crystal  symmetry  system  theory  remark  result
IrSi  Pnma  Ar migration by the interstitial mechanism, on the way Ar takes a site of Si and pushes that atom out, at the highest saddle for diffusion in three dimensions, Ar next to 5 Ir and 4 Si, host Si/Ir displaced off the lattice sites  DFT (r2SCAN)  -  Bader charge of Ar -0.10 e; Bader volume of Ar 14.6 Å³
cubic platinum (Pt)  Fm-3m  diffusion of interstitial Ar, stable site: Ar on an Pt site with the Pt kicked out, topmost saddle of the 3D hopping network, Ar next to 4 Pt  DFT (r2SCAN)  run without spin, though r2SCAN would give the crystal moments  Bader charge of Ar -0.01 e; Bader volume of Ar 11.8 Å³
SnO2 (amorphous)  -  one Ar atom, most favorable site in one cell, center to nearest glass atom 1.93 Å before insertion, shortest contact after insertion 2.56 Å for Ar–O, no thermal motion  r²SCAN+rVV10  a learned potential made the glass  Bader charge of Ar -0.04 e; largest displacement of an atom of the glass 0.72 Å; strain energy of the glass 0.84 eV
tetragonal Ru2Al3 intermetallic  I4/mmm  one Ar atom captured by the Al monovacancy, most stable Al vacancy site, Ar with 5 Ru and 9 Al neighbors  DFT (r2SCAN)  -  Bader charge of Ar -0.29 e; Bader volume of Ar 14.1 Å³